{"compound": "Cr₄Al(110) surface", "space_group": "I4/m", "system": "d_slab = 4.5 Å", "method": "rMGGAC", "remark": "doubtful", "density of states within about 0.2 eV of the Fermi level [states/eV per atom]": 0.647, "spin polarisation near the Fermi level [%]": 25.32, "largest spin moment on one atom [μB]": 2.974}
{"compound": "Mg3Cd3S5Se", "space_group": "Pm", "system": "neutral Cd vacancy (next to 3 S and 1 Se), 24-atom cell, from the pure elements", "method": "PET-OMat-S (machine-learned potential)", "defect formation energy [eV]": 3.8}
{"compound": "Na₂TlNbO₄(100) surface", "space_group": "I-42m", "system": "d_slab = 8.8 Å", "method": "DFT (r2SCAN)", "remark": "doubtful: it includes the strain energy of another functional's geometry", "surface energy [J/m2]": 0.6}
{"compound": "MgCu₂Zn₄(0001) surface", "space_group": "R-3m", "system": "d_slab = 18.5 Å", "method": "DFT-PBEsol", "surface energy [J/m2]": 1.2}
{"compound": "IrPd₃As₈(0001) surface", "space_group": "R-3", "system": "d_slab = 10.4 Å", "method": "DFT (r2SCAN)", "work function [eV]": 4.9}
{"compound": "strontium hafnium oxide (SrHfO₃)", "space_group": "Cmcm", "method": "DFT (r2SCAN)", "remark": "doubtful: two programs disagree under PBEsol", "volume [Å³/atom]": 21}
{"compound": "InSnO3", "space_group": "P-31m", "method": "BLYP", "energy of formation [eV/atom]": -1.3}
{"compound": "HfNbPd(100) surface", "space_group": "P4/nmm", "system": "d_slab = 8.5 Å", "method": "hybrid DFT (HSE06)", "density of states within about 0.2 eV of the Fermi level [states/eV per atom]": 0.581}
{"compound": "Be3HgTeS3", "space_group": "R3m", "method": "MACE-MPA-0 (machine-learned potential)", "transverse speed of sound in a polycrystal [km/s]": 2.513, "elastic Debye temperature [K]": 311.0}
{"compound": "FeNi₆Ga", "space_group": "P4/mmm", "method": "PBEsol+DMFT", "theoretical band gap [eV]": 0.0}
{"compound": "FeCuAl(100) surface", "space_group": "P4/nmm", "system": "d_slab = 7.3 Å", "method": "rVV10", "density of states within about 0.2 eV of the Fermi level [states/eV per atom]": 0.569, "spin polarisation near the Fermi level [%]": -36.24, "largest spin moment on one atom [μB]": 2.728}
{"compound": "Y2PtNiC", "space_group": "P4/mmm", "system": "neutral C vacancy, 30-atom cell, from the pure elements", "method": "DFT (r2SCAN)", "defect formation energy [eV]": 1.0}